TiFePtZn (F4̄3m, cubic) by PBEsol -> ΔHf -0.52 eV per atom